{"compound": "Ga7P4Sb3", "space_group": "Cm, monoclinic", "system": "Cm ordering, 48% unlike pairs", "method": "PBE", "energy relative to the Cm order with 52% unlike pairs [meV/atom]": -3.203}